Computed values

According to DFT-HSE06, delta-magnesium borohydride has a calculated band-gap energy of 6.70 eV.